First-principles data

## tetragonal Zr4CuAg (P4/mmm, #123)
optB86b-vdW results
remark: doubtful: it includes the strain energy of another functional's geometry
formation enthalpy: -0.13 eV atom⁻¹

## tetragonal Ta6WPt (I4/mmm, #139)
MACE-MPA-0 (machine-learned potential) results
lowest ω_opt(Γ) (< 0 if imaginary): 87.38 cm⁻¹